Computed values

We ran HSE06-D3(BJ)//r²SCAN+rVV10 on tris(acetylacetonato)iridium adsorbed on a full inhibitor layer of (dimethylamino)trimethylsilane (bound by SiMe3(NMe2) + H* → SiC3H9* + C2H7N; 2.8 per nm²), less one molecule per cell, on non-crystalline SiO₂ with 4.1 surface OH groups per square nanometer (1.45 nm² surface unit cell) (remark: not checked against measurements; one patch of a glass that a learned potential made; the slab has a lower form) and found that its molecular adsorption energy (negative if bound) is -0.90 eV.
We ran r²SCAN+rVV10 on HfCl4 adsorbed on a full inhibitor layer of iodoethane (bound by EtI → C2H4* + I* + ½ H2; 2.5 per nm²), less one molecule per cell, on bare Ru(0001) surface (1.57 nm² surface unit cell) (remark: not checked against measurements) and found that its molecular adsorption energy (negative if bound) is -2.79 eV.
When tetrakis(tert-butoxo)hafnium adsorbed on a full inhibitor layer of acetylacetone (enol) (bound by Hacac + NH2* → C5H7O2* + NH3; 3.4 per nm²) on amorphous Si₃N₄ with 4.3 NH₂ and 4.3 NH per 100 Å² of surface (1.16 nm² surface unit cell) is calculated with r²SCAN+rVV10 (remark: not checked against measurements; crowded by its periodic images; one patch of a glass that a learned potential made; the slab has a lower form), the molecular adsorption energy (negative if bound) is -1.01 eV.